Computed values

freestanding ZrO2 membrane with (210) faces and 7 cation layers, derived from the antipolar orthorhombic Pbca polymorph, indices based on a 10.1 × 5.3 × 5.1 Å unit cell, bare surfaces / one-shot HSE06 on r²SCAN+rVV10 orbitals and geometries (remark: not checked against measurements; the k-mesh can miss a band edge) / electron affinity (from the bulk band edge, face with the higher vacuum level) 1.56 eV / electron affinity (from the bulk band edge, face with the lower vacuum level) 1.43 eV
freestanding (112)-oriented tetragonal HfO2 (P42/nmc) thin film with a thickness of 8 cation layers, indices based on a 3.6 × 3.6 × 5.2 Å unit cell, bare surfaces / r²SCAN+rVV10 (remark: not checked against measurements; it may have no barrier to the lower form; only metastable; the k-mesh can miss a band edge) / electron affinity (from the bulk band edge, face with the higher vacuum level) 1.10 eV / electron affinity (from the bulk band edge, face with the lower vacuum level) 1.08 eV
freestanding (011)-oriented Hf0.5Zr0.5O2 thin film 6 cation layers thick, cut from the ferroelectric orthorhombic Pca2_1 phase, polarized along c, alternating planes of hafnium and zirconium, F⁻ attached to the positive face and fluorine substituted for oxygen on the negative face, 1 of each per 37 Å² / HSE06 on r²SCAN+rVV10 geometries (remark: not checked against measurements; the k-mesh can miss a band edge) / electron affinity (from the bulk band edge, polarization's positive face) 3.66 eV / electron affinity (from the bulk band edge, polarization's negative face) 1.63 eV